First-principles data

crystal; method; result
carbon moving from the NH-substituted O site past Si⁴⁺ to O at the interface between Si(110) and SiO₂ (model A, Si–O–Si angles of 129° and 153° around site 8); PET-MAD (a learned potential); "E_f (relative to the atom in c-Si) 2.95 eV; site energy difference (final site minus initial site) 1.31 eV"
germanium migrating along the O-Sn-O linkage with tin in place of Si(IV) at a rough interface between Si(001) and SiO₂ (around site 13, Si-O-Si angles of 132° and 121°); r²SCAN (VASP, on a learned potential's structure); "E_f (relative to the atom in c-Si) 0.71 eV; site energy difference (final site minus initial site) 0.719 eV"
Si hopping along O-Pb(for Si⁴⁺)-O at a rough Si(001)/SiO2 interface (around 25: Si-O-Si 146° and 135°); PET-MAD (a learned potential); "E_f (relative to the atom in c-Si) -3.82 eV; site energy difference (final site minus initial site) 3.74 eV"
P migration along the Si⁰–Si²⁺–O path at the Si(001)/SiO₂ interface under +3.0% strain (model A, entry 50, Si–Si distance 2.35 Å, Si–O–Si angle 148°); HSE; "E_f (relative to the atom in c-Si) 1.60 eV; E_mig 2.02 eV"